Si₃Ge (P-4m2) doped with manganese to 7.5×10²⁰ cm⁻³ (2.08% of the silicon sites), ordered alloy, periodic neutral dopants, 2Si+2Ge neighbor site, undoped r2SCAN lattice parameters, site sym. mm2, w/o SOC by LAK on r²SCAN geometries (remark: not checked against measurements; another form is close in energy, and other methods may prefer it; its carriers are neither clearly free nor bound; the valence band edge is ill-defined) → shift on doping of the fourth-lowest level into which the valence band edge splits (majority spin) 0.762 eV, spectral weight of the fourth-lowest level into which the valence band edge splits (majority spin) 21 %